Computed values

SevenNet-l3i5 (machine-learned potential) run on trigonal Ta₂NbSi₉C₁₂ in P31m finished: Voigt–Reuss–Hill shear modulus = 91.78 GPa, VRH Young's modulus = 237.5 GPa, highest Γ-point phonon frequency of the simulation cell = 814.2 cm-1, ΔE_mix vs. P3m1 TaSi₃C₄ and P3m1 NbSi₃C₄ = -0.781 meV/atom, Hill-averaged Poisson ratio = 0.294, aggregate compressional wave velocity V_P = 7.779 km s⁻¹
PET-MAD-S 1.6 (machine-learned potential) run on tetragonal WGeSi in I4mm finished: Voigt–Reuss–Hill shear modulus = 152.7 GPa, VRH Young's modulus = 360.9 GPa, elastic stiffness constant C11 = 348.6 GPa, elastic stiffness constant C12 = 106.5 GPa, elastic stiffness constant C13 = 94.86 GPa, elastic stiffness constant C33 = 412.5 GPa
PBE+D3(BJ) run on ScSbSe2Te in R3m finished: Voigt–Reuss–Hill shear modulus = 27.34 GPa, VRH Young's modulus = 67.78 GPa, elastic stiffness constant C11 = 89.11 GPa, elastic stiffness constant C12 = 24.19 GPa, elastic stiffness constant C13 = 24.43 GPa
GGA-PBEsol run on cubic ordered Al₀.₂₅Ga₀.₇₅N in P4̄3m finished: Voigt–Reuss–Hill shear modulus = 108.9 GPa, VRH Young's modulus = 274.6 GPa, elastic stiffness constant C11 = 274.8 GPa, elastic stiffness constant C12 = 150.1 GPa, elastic stiffness constant C44 = 158.2 GPa, Hill-averaged Poisson ratio = 0.261
PET-OMat-S (machine-learned potential) run on Hf2ZrTi2N5 in R-3m finished: Voigt–Reuss–Hill shear modulus = 143.2 GPa, VRH Young's modulus = 360.6 GPa, elastic stiffness constant C11 = 424.4 GPa, elastic stiffness constant C12 = 143.1 GPa, elastic stiffness constant C13 = 173.2 GPa, elastic stiffness constant C33 = 413.2 GPa
PET-MAD-S 1.6 (machine-learned potential) run on monoclinic Cd₆TeSSe₄ in Cm finished: Voigt–Reuss–Hill shear modulus = 13.45 GPa, VRH Young's modulus = 36.83 GPa, highest Γ-point phonon frequency of the simulation cell = 261.2 cm-1, ΔE_mix vs. Cm Cd₃SSe₂ and Cm Cd₃TeSe₂ = 1.839 meV/atom, Hill-averaged Poisson ratio = 0.370, aggregate compressional wave velocity V_P = 3.456 km s⁻¹
MACE-MPA-0 (machine-learned potential) run on trigonal EuGaAl₂As in P3m1 finished: Voigt–Reuss–Hill shear modulus = 13.59 GPa, VRH Young's modulus = 37.27 GPa, elastic stiffness constant C11 = 75.54 GPa, elastic stiffness constant C12 = 32.10 GPa, elastic stiffness constant C13 = 39.65 GPa, elastic stiffness constant C33 = 60.05 GPa
PET-MAD-S 1.6 (machine-learned potential) run on orthorhombic Zr₂AlP in Pmn2₁ finished: Voigt–Reuss–Hill shear modulus = 81.43 GPa, VRH Young's modulus = 201.2 GPa, highest Γ-point phonon frequency of the simulation cell = 380.3 cm-1
DFT-LDA run on YSc2AlO6 in R3 finished: Voigt–Reuss–Hill shear modulus = 83.32 GPa, VRH Young's modulus = 218.9 GPa, elastic stiffness constant C11 = 338.6 GPa, elastic stiffness constant C12 = 170.0 GPa, elastic stiffness constant C13 = 126.1 GPa, elastic stiffness constant C33 = 264.5 GPa
PET-OMAD-S (machine-learned potential) run on tetragonal BaPbMoWO₈ in I4̄ finished: Voigt–Reuss–Hill shear modulus = 21.37 GPa, VRH Young's modulus = 57.75 GPa, elastic stiffness constant C11 = 95.72 GPa, elastic stiffness constant C12 = 63.90 GPa, elastic stiffness constant C13 = 46.60 GPa, elastic stiffness constant C33 = 83.71 GPa
r²SCAN run on monoclinic ordered Sn₀.₂₅Ge₀.₅Si₀.₂₅O₂ in Pm finished: Voigt–Reuss–Hill shear modulus = 143.3 GPa, VRH Young's modulus = 361.9 GPa, Hill-averaged Poisson ratio = 0.263, aggregate compressional wave velocity V_P = 8.563 km s⁻¹, aggregate shear-wave velocity V_S = 4.858 km s⁻¹, Debye temperature derived from elastic moduli = 757.4 K
SevenNet-0 (machine-learned potential) run on Au2InSnBi2 in R3m finished: Voigt–Reuss–Hill shear modulus = 8.43 GPa, VRH Young's modulus = 24.10 GPa, elastic stiffness constant C11 = 65.26 GPa, elastic stiffness constant C12 = 48.90 GPa, elastic stiffness constant C13 = 53.44 GPa, elastic stiffness constant C33 = 73.38 GPa
DFT-LDA run on CsKCl2 in P4/mmm finished: Voigt–Reuss–Hill shear modulus = 14.77 GPa, VRH Young's modulus = 37.25 GPa, highest Γ-point phonon frequency of the simulation cell = 171.5 cm-1, Hill-averaged Poisson ratio = 0.261, aggregate compressional wave velocity V_P = 3.578 km s⁻¹, aggregate shear-wave velocity V_S = 2.033 km s⁻¹
PET-OMat-S+D3(BJ) (machine-learned potential) run on monoclinic ZrSnS₄ in P2/m finished: Voigt–Reuss–Hill shear modulus = 23.01 GPa, VRH Young's modulus = 57.94 GPa, Hill-averaged Poisson ratio = 0.259
DFT-LDA run on YLuN2 in P4/mmm (remark: doubtful) finished: Voigt–Reuss–Hill shear modulus = 144.7 GPa, VRH Young's modulus = 347.2 GPa, Hill-averaged Poisson ratio = 0.200, aggregate compressional wave velocity V_P = 6.520 km s⁻¹, aggregate shear-wave velocity V_S = 3.992 km s⁻¹, Debye temperature derived from elastic moduli = 553.1 K
PET-OMat-S+D3(BJ) (machine-learned potential) run on InGaSe2 in R3m finished: Voigt–Reuss–Hill shear modulus = 17.41 GPa, VRH Young's modulus = 43.82 GPa, elastic stiffness constant C11 = 74.03 GPa, elastic stiffness constant C12 = 23.09 GPa, elastic stiffness constant C13 = 11.49 GPa, elastic stiffness constant C33 = 44.40 GPa
SevenNet-l3i5 (machine-learned potential) run on monoclinic Au₅InSn₆ in C2/m finished: Voigt–Reuss–Hill shear modulus = 11.74 GPa, VRH Young's modulus = 33.06 GPa, Hill-averaged Poisson ratio = 0.408
PET-OMat-S (machine-learned potential) run on hexagonal Pd₆SiGe₂ in P6̄ finished: Voigt–Reuss–Hill shear modulus = 31.15 GPa, VRH Young's modulus = 87.17 GPa, highest Γ-point phonon frequency of the simulation cell = 293.6 cm-1, ΔE_mix vs. P31m Pd₂Ge and P31m Pd₂Si = 7.091 meV/atom
PET-MAD-S 1.6 (machine-learned potential) run on orthorhombic CuZnSn in Fmmm finished: Voigt–Reuss–Hill shear modulus = 24.42 GPa, VRH Young's modulus = 65.21 GPa
PET-OMat-S+D3(BJ) (machine-learned potential) run on AlInN2 in P-4m2 finished: Voigt–Reuss–Hill shear modulus = 79.45 GPa, VRH Young's modulus = 204.6 GPa, ΔE_mix vs. F4̄3m AlN and F4̄3m InN = 59.61 meV/atom, Hill-averaged Poisson ratio = 0.287, aggregate compressional wave velocity V_P = 6.963 km s⁻¹, aggregate shear-wave velocity V_S = 3.804 km s⁻¹
PET-MAD-S 1.6+D3(BJ) (machine-learned potential) run on monoclinic ordered Al₀.₁₂₅In₀.₈₇₅P₀.₇₅As₀.₂₅ in C2 finished: Voigt–Reuss–Hill shear modulus = 30.69 GPa, VRH Young's modulus = 79.69 GPa, highest Γ-point phonon frequency of the simulation cell = 408.1 cm-1, ΔE_mix vs. I212121 In₄P₃As and I212121 Al₄P₃As = 3.379 meV/atom
SevenNet-l3i5 (machine-learned potential) run on orthorhombic ordered In₀.₂Ga₀.₈As in Imm2 finished: Voigt–Reuss–Hill shear modulus = 28.42 GPa, VRH Young's modulus = 73.03 GPa, Hill-averaged Poisson ratio = 0.285, Vickers hardness (empirical model) = 4.291 GPa, aggregate compressional wave velocity V_P = 4.294 km s⁻¹, aggregate shear-wave velocity V_S = 2.355 km s⁻¹
rev-vdW-DF2 run on orthorhombic ordered Sn₀.₅Ge₀.₅Se₀.₅Te₀.₅ in Pmn2₁ finished: Voigt–Reuss–Hill shear modulus = 18.17 GPa, VRH Young's modulus = 44.74 GPa, Hill-averaged Poisson ratio = 0.231
GGA-PBEsol run on monoclinic ScGa₃Al₂N₆ in Cm finished: Voigt–Reuss–Hill shear modulus = 85.51 GPa, VRH Young's modulus = 221.8 GPa, Hill-averaged Poisson ratio = 0.297
MACE-MPA-0 (machine-learned potential) run on trigonal Ge₇Si₅ in P3m1 finished: Voigt–Reuss–Hill shear modulus = 47.31 GPa, VRH Young's modulus = 118.3 GPa, elastic stiffness constant C11 = 142.7 GPa, elastic stiffness constant C12 = 51.84 GPa, elastic stiffness constant C13 = 35.62 GPa, elastic stiffness constant C33 = 178.6 GPa
CHGNet 0.3.0 (machine-learned potential) run on monoclinic ordered CuIn₀.₅Ga₀.₅W₂O₈ in C2 finished: Voigt–Reuss–Hill shear modulus = 33.75 GPa, VRH Young's modulus = 91.33 GPa, highest Γ-point phonon frequency of the simulation cell = 765.2 cm-1, ΔE_mix vs. C2/c CuInW₂O₈ and C2/c CuGaW₂O₈ = 5.387 meV/atom, Hill-averaged Poisson ratio = 0.353, aggregate compressional wave velocity V_P = 4.416 km s⁻¹
MACE-MPA-0 (machine-learned potential) run on trigonal MgZn₅O₆ in P31m finished: Voigt–Reuss–Hill shear modulus = 40.59 GPa, VRH Young's modulus = 110.2 GPa, highest Γ-point phonon frequency of the simulation cell = 506.2 cm-1, ΔE_mix vs. P63mc ZnO and P63mc MgO = -3.189 meV/atom, Hill-averaged Poisson ratio = 0.358, aggregate compressional wave velocity V_P = 6.051 km s⁻¹
PET-MAD-S 1.6 (machine-learned potential) run on monoclinic SnPbSi₃CGe₄ in Cm finished: Voigt–Reuss–Hill shear modulus = 37.16 GPa, VRH Young's modulus = 95.07 GPa, highest Γ-point phonon frequency of the simulation cell = 690.4 cm-1
PET-OMat-S (machine-learned potential) run on Na3SbSe3S in R3m finished: Voigt–Reuss–Hill shear modulus = 6.96 GPa, VRH Young's modulus = 18.45 GPa, highest Γ-point phonon frequency of the simulation cell = 356.7 cm-1, ΔE_mix vs. I4̄3m Na₃SbS₄ and I4̄3m Na₃SbSe₄ = -2.420 meV/atom, Hill-averaged Poisson ratio = 0.324, aggregate compressional wave velocity V_P = 2.726 km s⁻¹
r2SCAN+D3(BJ) run on tetragonal ordered CdSe₀.₅S₀.₅ in P4̄m2 finished: Voigt–Reuss–Hill shear modulus = 15.64 GPa, VRH Young's modulus = 43.09 GPa, Hill-averaged Poisson ratio = 0.378, aggregate compressional wave velocity V_P = 3.894 km s⁻¹, aggregate shear-wave velocity V_S = 1.727 km s⁻¹, Debye temperature derived from elastic moduli = 194.4 K
SevenNet-l3i5 (machine-learned potential) run on monoclinic ordered K₂Hf₀.₅Zr₀.₅F₆ in C2 finished: Voigt–Reuss–Hill shear modulus = 17.15 GPa, VRH Young's modulus = 45.06 GPa, highest Γ-point phonon frequency of the simulation cell = 523.2 cm-1, ΔE_mix vs. C2/c K₂HfF₆ and C2/c K₂ZrF₆ = -0.035 meV/atom, Hill-averaged Poisson ratio = 0.314, aggregate compressional wave velocity V_P = 3.978 km s⁻¹
MACE-MPA-0 (machine-learned potential) run on monoclinic In₅GaSb₂As₄ in Pm finished: Voigt–Reuss–Hill shear modulus = 19.56 GPa, VRH Young's modulus = 51.50 GPa, highest Γ-point phonon frequency of the simulation cell = 221.9 cm-1, Hill-averaged Poisson ratio = 0.317, Vickers hardness (empirical model) = 2.953 GPa, aggregate compressional wave velocity V_P = 3.694 km s⁻¹